Simulation summary

1. hexagonal NbW2C3 (P63/mmc, no. 194): PBEsol (remark: doubtful) near-Fermi-level density of states (DOS, window half-width ≈ 0.4 eV) 0.296 states/eV per atom
2. Ga2Al2P3As (Cm), +1.5% uniaxial strain along [001]: PET-OMAD-S (machine-learned potential) total energy per atom referenced to zero strain 1.573 meV per atom, uniaxial stress (tension positive) 1.638 GPa
3. monoclinic NbW2Mo3 (C2/m, no. 12), under biaxial strain of -0.8% in the (001) plane: LDA V/N 15 Å^3/atom
4. rhombohedral PbSiP2 (R3m, no. 160), under biaxial strain of -1.6% in the (0001) plane: PBE+D3(BJ) V/N 25 Å^3/atom